With HSE06, we obtain for an interstitial Cr atom (Cr_i) in 3R-MoS2 (Δμi = 0 for all elements, relative to the elemental phases) (remark: a lower state may be missing; a hybrid suits this metal reservoir poorly; not checked against measurements) a formation energy with Fermi level at valence band top (charge +2) of -0.18 eV. With r²SCAN with HSE06 band edges, we obtain for substitutional Re on the Ga site (ReGa) in GaAl3P4 (P-43m) (alloy with ordered site occupancies, growth conditions best suited to forming the defect, μ_Re − μ_Re(elemental) = -0.13 eV, μ_Ga − μ_Ga(elemental) = -0.39 eV) (remark: not checked against measurements) a formation energy with Fermi level at valence band top (charge +3) of 2.17 eV, a formation energy with Fermi level at valence band top (charge +2) of 1.49 eV, a formation energy with Fermi level at valence band top (charge +1) of 1.89 eV, a formation energy with Fermi level at valence band top (charge 0) of 2.83 eV, a formation energy with Fermi level at valence band top (charge -1) of 4.99 eV and a formation energy with Fermi level at valence band top (charge -2) of 7.77 eV. With r²SCAN with HSE06 band edges, we obtain for substitutional Sc on the Al site (ScAl) in InAl7N8 (Cm) (ordered alloy, 2a site coordinated by 4 N at an average distance of 1.91 Å, Δμ_Sc = -4.17 eV and Δμ_Al = -3.06 eV relative to the elemental phases) (remark: not checked against measurements) a formation energy with Fermi level at valence band top (charge +1) of 0.82 eV, a formation energy with Fermi level at valence band top (charge 0) of 0.93 eV, a formation energy with Fermi level at valence band top (charge -1) of 6.19 eV and a formation energy with Fermi level in mid gap of 0.93 eV. With r²SCAN with HSE06 band edges, we obtain for an interstitial Ar atom (Ar_i) in hexagonal MoSi2 (optimal growth conditions for doping, Ar at 0 eV on a chemical-potential scale where the pure element is 0) (remark: an unsure finite-size correction; a lower state may be missing; the defect may not keep this charge in a larger cell; not checked against measurements) a formation energy with Fermi level at valence band top (charge -4) of 16.87 eV. Calculations on substitutional Er on the Al site (ErAl) in Al2SbAs (P-4m2) (alloy with ordered site occupancies, growth conditions best suited to forming the defect, μ_Er − μ_Er(elemental) = -2.35 eV, μ_Al − μ_Al(elemental) = 0 eV) with r²SCAN+rVV10 with HSE06 band edges (remark: the guest's 4f shell is frozen; not checked against measurements) yield a formation energy with Fermi level at valence band top (charge 0) of 1.96 eV and a formation energy with Fermi level in mid gap of 1.96 eV. With r²SCAN with HSE06 band edges, we obtain for substitutional Er on the Sr site (ErSr) in orthorhombic SrBi2Ta2O9 (Cmc21) (dopant-favourable growth limit, (Δμ_Er, Δμ_Sr) = (-6.69, -5.08) eV with respect to the elements) (remark: the guest's 4f shell is frozen; not checked against measurements) a formation energy with Fermi level at valence band top (charge +1) of -2.24 eV and a formation energy with Fermi level in mid gap of -0.35 eV. Calculations on an interstitial Cr atom (Cr_i) in antimonselite (Sb2Se3) (optimal growth conditions for doping, Cr at -1.51 eV on a chemical-potential scale where the pure element is 0) with r²SCAN+rVV10 with HSE06 band edges (remark: a lower state may be missing; not checked against measurements) yield a formation energy with Fermi level at valence band top (charge +3) of -0.85 eV, a formation energy with Fermi level at valence band top (charge +2) of 0.01 eV, a formation energy with Fermi level at valence band top (charge +1) of 1.10 eV, a formation energy with Fermi level at valence band top (charge 0) of 2.08 eV, a formation energy with Fermi level at valence band top (charge -1) of 3.09 eV and a formation energy with Fermi level at valence band top (charge -2) of 4.46 eV. With r²SCAN with HSE06 band edges, we obtain for C on O's site in alpha-Ga2O3 (R-3c) (in the growth that favours it most, with chemical potentials relative to the elements of 0 eV for C and -3.34 eV for O) (remark: an unsure finite-size correction; not checked against measurements) a formation energy with Fermi level at valence band top (charge +6) of -9.59 eV, a formation energy with Fermi level at valence band top (charge +5) of -7.17 eV and a formation energy with Fermi level in mid gap of 3.37 eV.